Computed values

L12 TaIr3 (Pm-3m), (311) surface, 3.5 Å film
functional: r²SCAN
mean nearest-neighbour distance: 2.559 Å
film thickness (nucleus to nucleus): 2.168 Å
min. internuclear distance: 2.496 Å

Hf4TaSe10 (C2/m), neutral H interstitial, 30-atom cell, from the pure elements
functional: r²SCAN+rVV10
formation enthalpy: 0.63 eV

MnAu7In2Sb2 (I4/mmm, #139), neutral Sb-on-In antisite defect (Sb(In)), 24-atom simulation cell, with respect to the elemental phases
functional: PET-OMat-S (machine-learned potential)
remark: not the ground state
formation enthalpy: 0.31 eV

CdAs2 (I4122, #98), Hf on the Cd site (Hf(Cd)), 1 in every 8 substituted
functional: rSCAN
remark: doubtful
net spin magnetic moment per cell: 0.149 μ_B
max. atomic spin moment m_s: 0.070 μ_B

La5Ga2Sn (I4/mcm), neutral H interstitial, 32-atom cell
functional: PBEsol
DOS within ~0.4 eV of E_F: 1.121 states/eV per atom

Cd2Mn3O8 (C2/m, #12), (110) surface plane, film thickness 15.1 Å
functional: r²SCAN
remark: not the ground state
max. atomic spin moment m_s: 2.685 μ_B

La2OS2, (010) thin film, thickness t ≈ 8 Å (ordered-cell indices)
functional: HSE06
IP: 5.29 eV

Zn2IrPd5 (Cmmm)
functional: r²SCAN
DOS within ~0.4 eV of E_F: 0.837 states/eV per atom

Ti2NbCo8Al (Fmmm)
functional: r²SCAN
ΔH_f: -0.15 eV per atom

ordered Ta0.5Nb0.5Mo3 (P4/mmm, #123), neutral Ta-on-Nb antisite defect (Ta(Nb)), 32-atom simulation cell, with respect to the elemental phases
functional: HSE06
remark: doubtful: it includes the strain energy of another functional's geometry
formation enthalpy: -0.12 eV

MgTi4InN2 (P-6m2, #187), (11-20) surface plane, film thickness 6.1 Å
functional: HSE06
remark: doubtful: it includes the strain energy of another functional's geometry
E_surf: 1.90 J/m^2

MgPt12Ga3 (P4/mmm, #123), neutral missing Ga atom (v(Ga)) (site 1 of 2), simulation box of 32 atoms
functional: r²SCAN+SOC
DOS within ~0.4 eV of E_F: 0.687 states/eV per atom

B2NP (Pmc21, #26), (110) surface plane, film thickness 7.5 Å
functional: PBEsol
E_surf: 0.63 J/m^2

Mn3Co4Si (I4/mmm), Zn substituting for Mn (site 1 of 2), 1 in 12
functional: vdW-DF2
remark: doubtful: it includes the strain energy of another functional's geometry
energy of substitution: 0.61 eV

ordered Ge0.75Si0.25 (Pm, #6)
functional: HSE06
calculated max. energy gap near E_F: 0.863 eV
calculated energy separation between the highest filled and lowest empty states: 0.863 eV

PdAuSn (I4mm, #107), (110) surface plane, film thickness 15.0 Å
functional: MACE-MPA-0 (machine-learned potential)
E_surf: 0.46 J/m^2

D022 VAl3
functional: r²SCAN+D3(BJ)-ATM
DOS within ~0.4 eV of E_F: 0.246 states/eV per atom

SrSn2Te3 (C2/m, #12), (010) surface plane, film thickness 13.7 Å
functional: r²SCAN
electron affinity: 4.70 eV

YPt5AlGa (Fmm2, #42)
functional: PBEsol
DOS within ~0.4 eV of E_F: 0.242 states/eV per atom
energy relative to the composition-weighted average of YPt5Al2 and YPt5Ga2 in their I4/mmm forms: -0.197 meV per atom

La3RhPt2In3 (P31m, #157), Al on the In site (Al(In)), 1 in every 9 substituted
functional: PBEsol
DOS within ~0.4 eV of E_F: 0.661 states/eV per atom

MgCdSeTe (I212121)
functional: PBEsol
shear modulus (VRH average): 13.68 GPa
aggregate Young's modulus Y (VRH): 37.13 GPa
Poisson's ratio (Hill): 0.357

Cu3Au-type TiIr3, Lu on the Ti site (Lu(Ti)), 1 in every 8 substituted
functional: HSE06
DOS within ~0.4 eV of E_F: 0.510 states/eV per atom

Pt2Sn3 (R-3c, #167), (10-11) surface plane, film thickness 8.3 Å
functional: SG4
remark: doubtful
DOS within ~0.2 eV of E_F: 0.505 states/eV per atom

Tl2HgSe2 (P21/c, #14), neutral Hg self-interstitial (Hg(i)), 30-atom simulation cell, with respect to the elemental phases
functional: PET-OMat-S (machine-learned potential)
formation enthalpy: 1.00 eV

BaMg3La2 (P4/mmm, #123)
functional: PBEsol
DOS within ~0.2 eV of E_F: 0.926 states/eV per atom
shear modulus (VRH average): 17.53 GPa
aggregate Young's modulus Y (VRH): 43.57 GPa
C11: 38.33 GPa
C12: 21.76 GPa
C13: 23.74 GPa

NaCaVO4 (Cmcm, #63), Zr on the vanadium site (Zr(V)), 1 in every 4 substituted
functional: r²SCAN
unit-cell edge length a: 5.931 Å
cell length b: 9.444 Å
c-axis lattice parameter: 7.149 Å
average nearest-neighbor distance at the 4-coordinate dopant site: 1.951 Å
relative change in mean atomic volume: 3.340 %

SnHgS2 (P-3m1, #164), Pb on the Sn site (Pb(Sn)), 1 in every 9 substituted
functional: r²SCAN
energy of substitution: 1.23 eV

MgIr2Sn2 (P-3m1, #164), (0001) surface plane, film thickness 10.8 Å
functional: PBEsol
E_surf: 0.93 J/m^2

Cd3HgBeSTe4 (Pm, #6)
functional: PET-OMAD-S (machine-learned potential)
shear modulus (VRH average): 15.69 GPa
aggregate Young's modulus Y (VRH): 42.24 GPa
ω_max(Γ) of the simulation cell: 463.1 cm⁻¹
energy relative to the composition-weighted average of Cd4BeSTe4 and Hg4BeSTe4 in their R3m forms: -2.430 meV per atom
Poisson's ratio (Hill): 0.346
longitudinal acoustic velocity (polycrystalline average): 3.317 km s⁻¹

PtIn5 (Fmmm, #69)
functional: OFR2
DOS within ~0.4 eV of E_F: 0.248 states/eV per atom

ScRh2NiB (P4/mmm, #123)
functional: WC
DOS within ~0.4 eV of E_F: 0.172 states/eV per atom

Hf2ZrNbN4 (R-3m)
functional: r²SCAN+D3(BJ)
ΔH_f: -1.79 eV per atom